* ZrSn3S8 (space group P2/m), sheet, 1 layer: HSE06@PBE EA 5.45 eV
* (11-20)-oriented CuPt-ordered AlGaAs2 surface, 8.0 Å film: r²SCAN EA 4.04 eV
* 4H-GaSe, freestanding sheet, 3 layers: LDA EA 4.33 eV; vs lab value: GaSe (phase not stated): electron affinity 3.35 eV
* (11-20)-oriented Ga3In2P5 surface (space group R3m, rhombohedral), 5.9 Å film: rSCAN EA 4.88 eV